Formula & Space group & Functional & Result \\
\hline
Cu$_{6}$Au$_{12}$Ge & R$\bar{3}$ & r2SCAN & N_3d(E$_{F}$) of Cu in states/(eV·Cu atom) 0.10; N_5d(E$_{F}$) of Au in states/(eV·Au atom) 0.085; N_4s(E$_{F}$) of Ge in states/(eV·Ge atom) 0.078; N_4p(E$_{F}$) of Ge in states/(eV·Ge atom) 0.62 \\
SrIn4Ga3 & P4/mmm & r2SCAN & N_4d(E$_{F}$) of Sr in states/(eV·Sr atom) 0.19; N_5s(E$_{F}$) of In in states/(eV·In atom) 0.087; N_5p(E$_{F}$) of In in states/(eV·In atom) 0.21; N_4s(E$_{F}$) of Ga in states/(eV·Ga atom) 0.053; N_4p(E$_{F}$) of Ga in states/(eV·Ga atom) 0.23 \\
Sc3Ni2Rh & P4/mmm & r2SCAN & N_3d(E$_{F}$) of Sc in states/(eV·Sc atom) 0.42; N_3d(E$_{F}$) of Ni in states/(eV·Ni atom) 0.44; N_4d(E$_{F}$) of Rh in states/(eV·Rh atom) 0.24 \\
HfTi$_{2}$Fe$_{3}$ & P4/mmm & r2SCAN & N_5d(E$_{F}$) of Hf in states/(eV·Hf atom) 0.13; N_3d(E$_{F}$) of Ti in states/(eV·Ti atom) 0.17; N_3d(E$_{F}$) of Fe in states/(eV·Fe atom) 0.18 \\